First-principles data

TiTaW<sub>2</sub>Mo<sub>4</sub> intermetallic in P4/mmm, No. 123, biaxially strained by +1.5% in the (001) plane | EAM (force field) | volume: 16 Å³ per atom
WMo intermetallic in Cmmm, No. 65, biaxially strained by -1% in the (010) plane | PET-OMat-S (machine-learned potential) | volume: 16 Å³ per atom
LiAgCl<sub>2</sub> (lithium silver chloride) in R3m, No. 160 | DFT-PBEsol | hole mass (harmonic mean over directions): 1.907 m_e | shear modulus (Hill average): 4.50 GPa | Young's modulus (Hill average): 12.80 GPa | elastic constant C11: 32.25 GPa | elastic constant C12: 23.50 GPa
ScPb<sub>2</sub>SbO<sub>6</sub> in Imm2, No. 44 | DFT-PBE | energy of formation: -1.8 eV per atom